r2SCAN predicts that recoil-free γ-ray resonance absorption by iridium-193 in rhombohedral IrCe7Br12 [R-3, #148] has an iridium quadrupole splitting Δ of 4.83 mm/s, an EFG Vzz (Ir) of 31.3 ×10²¹ V/m² and an asymmetry parameter of the electric field gradient at Ir of 0.11.

HSE06 gives trigonal RhMgAsO6 [P-31c, #163] a calculated band gap of 0.73 eV.

r2SCAN gives triclinic In4Ba [P-1, #2] an AU of 1.5.

r2SCAN with HSE06 band edges predicts that S on N's site in La3ONS2 [C2/m] (in the growth that favours it most) (remark: further charges may be stable) has a midgap formation energy of 0.16 eV.